First-principles data

HSE06 hybrid DFT gives a neutral missing copper atom in HfAuCu<sub>4</sub> (space group F-43m) (24-atom simulation cell, with respect to the elemental phases) (remark: doubtful: it includes the strain energy of another functional's geometry) a defect formation enthalpy ΔH<sub>f</sub> of 0.79 eV.
DFT (PBEsol) gives a neutral missing nitrogen atom (next to 4 Mo and 2 Ti) in Ti<sub>2</sub>Mo<sub>2</sub>N<sub>3</sub> (space group I4/mmm) (35-atom simulation cell, with respect to the elemental phases) a defect formation enthalpy ΔH<sub>f</sub> of 2.61 eV.
PET-OMat-S (machine-learned potential) predicts that a neutral missing germanium atom in Y<sub>4</sub>Ir<sub>7</sub>Ge<sub>6</sub> (space group Im-3m) (34-atom simulation cell, with respect to the elemental phases) has a defect formation enthalpy ΔH<sub>f</sub> of 2.68 eV.
HSE06 hybrid DFT gives a neutral Pd vacancy (14-fold site) in La2Pd5Ge2 (space group P4/mmm) (36-atom cell, from the pure elements) (remark: doubtful: it includes the strain energy of another functional's geometry) a defect formation enthalpy ΔH<sub>f</sub> of 2.02 eV.
r2SCAN-L gives a neutral missing lanthanum atom (next to 4 Bi and 8 La) in La<sub>6</sub>SnBi (space group P4/mmm) (32-atom simulation cell, with respect to the elemental phases) (remark: doubtful: it includes the strain energy of another functional's geometry) a defect formation enthalpy ΔH<sub>f</sub> of 0.73 eV.
GAM predicts that a neutral missing zirconium atom (7-fold site) in Zr<sub>2</sub>NiS<sub>4</sub> (space group Cm) (35-atom simulation cell, with respect to the elemental phases) (remark: doubtful: it includes the strain energy of another functional's geometry) has a defect formation enthalpy ΔH<sub>f</sub> of 4.32 eV.
optB88-vdW gives a neutral strontium-on-cadmium antisite in K<sub>2</sub>SrCd<sub>2</sub>O<sub>4</sub> (space group C2/m) (27-atom simulation cell, with respect to the elemental phases) a defect formation enthalpy ΔH<sub>f</sub> of -2.52 eV.
revTPSS gives a neutral missing silicon atom (site 7 of 11) in Ge<sub>5</sub>Si<sub>11</sub> (space group P3m1) (64-atom supercell, Si-rich conditions) (remark: doubtful: it includes the strain energy of another functional's geometry) a defect formation enthalpy ΔH<sub>f</sub> of 2.46 eV.
PET-OMat-S (machine-learned potential) predicts that a neutral missing strontium atom (site 2 of 2) in Sr<sub>2</sub>TlInI<sub>6</sub> (space group R3) (30-atom simulation cell, with respect to the elemental phases) has a defect formation enthalpy ΔH<sub>f</sub> of 4.93 eV.
GAM predicts that a neutral missing selenium atom (3-fold site) in Sn<sub>2</sub>Se<sub>3</sub> (tin sesquiselenide) (space group R-3m) (35-atom supercell, Sn-rich conditions) (remark: doubtful: it includes the strain energy of another functional's geometry) has a defect formation enthalpy ΔH<sub>f</sub> of -0.11 eV.
r2SCAN meta-GGA predicts that a neutral P vacancy in La2PTe (space group R-3m) (28-atom cell, from the pure elements) has a defect formation enthalpy ΔH<sub>f</sub> of 4.51 eV.
r2SCAN+SOC gives a neutral missing tantalum atom in ZrTaC<sub>2</sub> (space group R-3m) (32-atom simulation cell, with respect to the elemental phases) a defect formation enthalpy ΔH<sub>f</sub> of 5.81 eV.